intermetallic BaIr2Cu in R3m, -3.6% biaxial strain in the (0001) plane | DFT (PBEsol) | minimum optical phonon frequency ω_min at the Γ point (imaginary modes negative): 59.24 1/cm
La3O4Br in P4/mmm | r²SCAN+D3(BJ)-ATM | minimum optical phonon frequency ω_min at the Γ point (imaginary modes negative): 37.24 1/cm | one-third of the trace of the high-frequency dielectric tensor: 4.113 | directionally averaged long-wavelength refractive index: 2.028 | ne − no: -0.155
intermetallic CoPd3 in P4/mmm, -2% biaxial strain in the (001) plane | r2SCAN meta-GGA | minimum optical phonon frequency ω_min at the Γ point (imaginary modes negative): 96.73 1/cm
K2NiF4-type Ca2SiO4, +0.8% uniaxial strain along [110] | r²SCAN+D4 | minimum optical phonon frequency ω_min at the Γ point (imaginary modes negative): 198.1 1/cm | one-third of the trace of the high-frequency dielectric tensor: 3.498 | directionally averaged long-wavelength refractive index: 1.870; vs measured: unstrained Ca2SiO4 (β (larnite), P21/c): refractive index 1.715 (at 589 nm)
AlB2-type YSi2 | optB88-vdW | minimum optical phonon frequency ω_min at the Γ point (imaginary modes negative): 110.8 1/cm
hafnium tantalum molybdenum carbide (Hf2TaMoC4) in I4/mmm | DFT (PBEsol) | minimum optical phonon frequency ω_min at the Γ point (imaginary modes negative): 139.9 1/cm
intermetallic CdIr2Sn2 in P-3m1, +3% biaxial strain in the (0001) plane | CHGNet 0.3.0 (machine-learned potential) | minimum optical phonon frequency ω_min at the Γ point (imaginary modes negative): -31.61 1/cm
strontium molybdenum fluoride (SrMoF6) in P312, +0.8% biaxial strain in the (11-20) plane | r2SCAN meta-GGA | minimum optical phonon frequency ω_min at the Γ point (imaginary modes negative): -181.3 1/cm
intermetallic Sc3Pd2Cu in P4/mmm | DFT (PBEsol) | minimum optical phonon frequency ω_min at the Γ point (imaginary modes negative): 84.05 1/cm
palladium boride (Pd2B) in Pnnm, +2% uniaxial strain along [001], other dimensions held | r2SCAN meta-GGA | minimum optical phonon frequency ω_min at the Γ point (imaginary modes negative): 87.90 1/cm
K2NiF4-type Ba2SnO4, +4.5% shear strain between [001] and [100] | HSE06 hybrid DFT | minimum optical phonon frequency ω_min at the Γ point (imaginary modes negative): 86.91 1/cm
titanium zinc indium carbide (Ti4ZnInC2) in P-6m2 | MACE-MPA-0 (machine-learned potential) | minimum optical phonon frequency ω_min at the Γ point (imaginary modes negative): 68.68 1/cm
scandium zirconium titanium phosphide (ScZrTi2P2) in I4mm | DFT (PBEsol) | minimum optical phonon frequency ω_min at the Γ point (imaginary modes negative): 167.8 1/cm
scandium germanide (ScGe) in Cmcm | r2SCAN meta-GGA | minimum optical phonon frequency ω_min at the Γ point (imaginary modes negative): 115.4 1/cm
rhodium iridium antimonide (Rh2IrSb) in I4/mmm | HISS (remark: doubtful: the k-mesh, or the interpolation on it, may be too coarse) | minimum optical phonon frequency ω_min at the Γ point (imaginary modes negative): -179.6 1/cm
tantalum rhodium germanide (TaRhGe) in F-43m | DFT-LDA | minimum optical phonon frequency ω_min at the Γ point (imaginary modes negative): 185.9 1/cm